Simulation summary

We ran HSE06 at r2SCAN's lattice on silicon replacing aluminum next to zinc replacing aluminum (Si$_{\mathrm{Al}}$–Zn$_{\mathrm{Al}}$) in AlN (charge 0, C1 symmetry, atom: the defect's Si, with 4 N as neighbours) and found that its largest wavenumber from the one-atom partial Hessian (rest of the lattice frozen) is 591 1/cm.
When (Be, Sb) co-doped anatase TiO$_{2}$ (1 Be_Ti + 2 Sb_Ti in 16 f.u.) (lowest arrangement found, stress-free, space group P1) is calculated with r2SCAN+rVV10 (remark: not checked against measurements), the O contribution to the valence band maximum is 0.96 and the relative contribution of Ti orbitals to the CB edge is 0.97.
We ran r2SCAN+rVV10 on a bilayer of HfSSe (Se-Hf-S from the bottom) on ZrS2 in AbC AbC stacking (sites lettered from the bottom, anions in capitals, strained to a common lattice) (remark: not checked against measurements) and found that its valence band edge E$_{v}$ at the zone centre relative to the vacuum above the top surface is -6.116 eV, its VBM weight on layer 1 from the bottom is 0.00 %, its VBM weight on layer 2 from the bottom is 100 %, its conduction band edge at M with respect to the vacuum level above the slab is -5.220 eV, its fraction of the CBM state localized on layer 1 from the bottom is 97 % and its fraction of the CBM state localized on layer 2 from the bottom is 3 %.
We ran G0W0@ωB97X-D3(BJ)//ωB97X-D3(BJ) on gaseous [AlI3]2 (name: aluminium triiodide dimer) (remark: not checked against measurements) and found that its binding energy of the occupied level numbered 2 from the HOMO, degenerate sets counted once is 9.8 eV, its binding energy of the occupied level numbered 3 from the HOMO, degenerate sets counted once is 10.0 eV, its binding energy of the occupied level numbered 4 from the HOMO, degenerate sets counted once is 10.3 eV, its binding energy of the occupied level numbered 5 from the HOMO, degenerate sets counted once is 10.6 eV, its binding energy of the occupied level numbered 6 from the HOMO, degenerate sets counted once is 11.0 eV and its binding energy of the occupied level numbered 7 from the HOMO, degenerate sets counted once is 11.3 eV.
When interstitial Zn near the interface of amorphous HfO2 on amorphous InGaZn4O7 (1.0 Å into the amorphous InGaZn4O7 from interface 2, bonded to 4 O at charge +2) is calculated with r2SCAN (remark: one site in one model; shallow levels aren't counted; includes a wider rearrangement of the stack; the defect moves or rebonds away from this site), the charge state stable throughout the band gap of amorphous InGaZn$_{4}$O$_{7}$ is 2 e.
When the band of the antisymmetric Ru-C stretch of C bonded to O and Ru (one mode per cell) at the reacting site before the step O-Ru(C5H5)(CO)2* + H2O → O-Ru(OH)(CO)2* + CpH (earlier: RuCpEt(CO)2 binds at O-H and loses Et as C2H6) on hydroxylated (101) face of α-cristobalite SiO$_{2}$ with 4.9 OH nm⁻² present as single silanols (1.6 nm² cell) is calculated with PBEsol (remark: not checked against measurements), the integrated IR absorption intensity per cell, polarised along the surface normal is 0.9 km/mol.
When polar orthorhombic (Pca21) HfO2 with La on 3.12% of the cation sites and V on 3.12% of the cation sites (stress-free, one quasi-random Hf30LaVO64 cell, single domain, axis 1 the long one and 3 along the polarization as counted from fluorite) is calculated with r2SCAN (remark: not checked against measurements), the piezoelectric coefficient e$_{33}$ is -1.64 C/m2, the piezoelectric coefficient e$_{31}$ is -2.76 C/m2, the piezoelectric coefficient e$_{32}$ is -1.69 C/m2, the piezoelectric coefficient e$_{15}$ is -0.56 C/m2 and the piezoelectric coefficient e$_{24}$ is 0.59 C/m2.
We ran RPBE//r2SCAN+rVV10 on the reaction Zr* + 4 Htfac(g) → Zr vacancy holding 4 H + Zr(tfac)4(g) (tfac = trifluoroacetylacetonate) at a top Zr atom (originally bonded to 6 O) on adsorbate-free m-ZrO$_{2}$(-111) (1.33 nm² cell) (remark: r2SCAN+rVV10 missed its lab check on which materials etch) and found that its energy of the overall reaction per atom removed is -1.03 eV.